Simulation summary

HSE06@PBE predicts that NaCl-type AgCl (+1% biaxial strain in the (001) plane) has a calculated band gap of 2.3 eV. Experiment gives unstrained AgCl (rock-salt, Fm-3m) a band gap of 3.3 eV (indirect). DFT-LDA gives HgZnSe2 [P63mc] a lowest optical phonon at the zone centre (negative if imaginary) of 22.28 cm⁻¹.